DFT results

Tl<sub>3</sub>Cs<sub>2</sub>IBr<sub>4</sub> in Cm by r²SCAN → excess enthalpy over a mechanical mixture of C2/m Cs<sub>2</sub>Tl<sub>3</sub>I<sub>5</sub> and C2/m Cs<sub>2</sub>Tl<sub>3</sub>Br<sub>5</sub> 4.744 meV/atom